DFT results

Task: estimate the r²SCAN molecular dynamics result for one impact of a neutral 25 eV Ar atom on fluorinated monoclinic HfO2(-111), with 18.3 F per nm², after 4.6 exchanges per nm² of O for 2 F (incident along the normal, on a line that passes 0.85 Å from F 2.1 Å below the top and 1.61 Å from Hf 2.9 Å below the top, slab at 0 K, depths below the host's highest atom, negative above it) (remark: one trajectory, not a mean).
Answer: distance from the impinging particle to its closest neighbor after 1.2 fs of simulation time 3.56 Å, distance from the impinging particle to its closest neighbor after 7.1 fs of simulation time 3.39 Å, distance from the impinging particle to its closest neighbor after 13 fs of simulation time 3.05 Å, distance from the impinging particle to its closest neighbor after 18.9 fs of simulation time 2.63 Å, distance from the impinging particle to its closest neighbor after 24.8 fs of simulation time 2.23 Å and distance from the impinging particle to its closest neighbor after 30.9 fs of simulation time 1.76 Å

Task: estimate the r²SCAN molecular dynamics result for one impact of a neutral 50 eV Ar atom on reconstructed amorphous SiO2 with F (normal incidence, aimed at a point 0.1 Å from the middle of the widest gap between the top atoms, trajectory passing 1.84 Å from F 0.5 Å below the top and 1.56 Å from O 1.2 Å below the top, slab at 0 K, depth measured down from the host's highest atom, negative above it) (remark: one trajectory, not a mean; a learned potential made the glass).
Answer: distance from the impinging particle to its closest neighbor after 61.8 fs of simulation time 2.07 Å, distance from the impinging particle to its closest neighbor after 180.7 fs of simulation time 2.47 Å and distance from the impinging particle to its closest neighbor after 335.5 fs of simulation time 2.45 Å

Task: estimate the r²SCAN molecular dynamics result for one impact of a neutral 5 eV F atom on F-passivated 2×1 Si(100) surface with each dimer atom capped by a single F (at normal incidence onto a 0 K slab, aimed 0.1 Å from the highest Si, flight line 0.59 Å from F (1.5 Å above the top) and 0.10 Å from Si (at the top), depth below the top host atom, heights above it negative) (remark: one trajectory, not a mean).
Answer: distance from the impinging particle to its closest neighbor after 459.1 fs of simulation time 1.76 Å

Q: What does r²SCAN molecular dynamics give for one impact of a neutral 25 eV He atom on bare (100) face of W (incidence ⊥ surface, two top-layer W atoms 1.86 and 1.99 Å off the incident axis, slab T = 0 K, depth from the top host atom (+ below, − above)) (remark: one trajectory, not a mean)?
A: The distance from the impinging particle to its closest neighbor after 0.4 fs of simulation time is 3.50 Å, the distance from the impinging particle to its closest neighbor after 2.3 fs of simulation time is 2.97 Å, the distance from the impinging particle to its closest neighbor after 4.1 fs of simulation time is 2.50 Å, the distance from the impinging particle to its closest neighbor after 6 fs of simulation time is 2.12 Å, the distance from the impinging particle to its closest neighbor after 8 fs of simulation time is 1.89 Å and the distance from the impinging particle to its closest neighbor after 10 fs of simulation time is 1.52 Å.